Computed values

At the DFT (PBEsol) level, CdPbSSe (space group I-4m2, #119) (remark: doubtful: the cell and its end members may not have kept one structure) shows an energy of mixing from Pb2SSe and Cd2SSe in the P4/mmm structure of 25.54 meV/atom.